| Formula | Case | Method | Remark | NQCC C_Q for ¹⁷O [MHz] |
|---|---|---|---|---|
| amorphous InGaZnO4 | O atom (bonded to 1 In, 1 Ga and 1 Zn; 2.06 Å from the defect) at interstitial H (charge -1; as a hydroxyl; nearest metals Ga at 2.4 Å, Zn at 2.7 Å, In at 2.7 Å, Ga at 2.9 Å and Ga at 3.0 Å) | LAK on r2SCAN geometries | such values missed their lab check; a learned potential made the glass; metals trap two of the electrons, and in HSE06 such forms are almost never as stable as charge +1; includes a lasting rearrangement of the glass | 3.69 |